DFT results

| Formula | Symmetry | Case | Functional | Remark | Result | measured |
|---|---|---|---|---|---|---|
| ordered AlP0.5As0.5 | R-3m | - | LDA (VWN)+SOC | doubtful | Fermi-surface average of vF 7.759 10⁵ m/s | - |
| CdIn intermetallic | Pmmn | -1.5% (001) biaxial strain | PBE | doubtful | Fermi-surface average of vF 11.88 10⁵ m/s | - |
| B2 AlCo | - | - | PBE | - | Fermi-surface average of vF 3.042 10⁵ m/s | - |
| hcp cadmium metal | - | - | LAK | doubtful | Fermi-surface average of vF 13.64 10⁵ m/s | - |
| TiN | P63/mmc | - | RPBE | doubtful | Fermi-surface average of vF 3.473 10⁵ m/s | - |
| AgFeNiAl intermetallic | F-43m | - | PBEsol | - | Fermi-surface average of vF 3.512 10⁵ m/s; largest local spin magnetic moment μ_spin 2.764 μ_B | - |
| InAlNSb | R3m | on the lattice of InGaNSb | SCAN | doubtful | Fermi-surface average of vF 4.493 10⁵ m/s | - |
| NiCu intermetallic | Pm-3m | - | PBEsol | - | Fermi-surface average of vF 2.180 10⁵ m/s; Hill-averaged shear modulus GH 43.60 GPa; VRH Young's modulus 121.6 GPa; largest local spin magnetic moment μ_spin 0.159 μ_B; E − E(CuPt-type) 78.09 meV atom⁻¹; Poisson's ratio (Voigt–Reuss–Hill average) 0.395 | Cu0.5Ni0.5 (alloy, Fm-3m): Young's modulus 200 GPa (film, homogeneous annealed foil, (111) texture, in-plane, microtensile test) |
| CuInAg intermetallic | I4mm | - | rev-vdW-DF2 | doubtful | Fermi-surface average of vF 11.85 10⁵ m/s | - |
| WMo2 intermetallic | P-3m1 | - | PBE | doubtful | Fermi-surface average of vF 7.415 10⁵ m/s | - |
| AgGaSn | I4mm | - | LDA | doubtful | Fermi-surface average of vF 10.62 10⁵ m/s | - |
| nickel trialuminide | R-3m | +0.75% (0001) biaxial strain | PBEsol | doubtful | Fermi-surface average of vF 6.530 10⁵ m/s | - |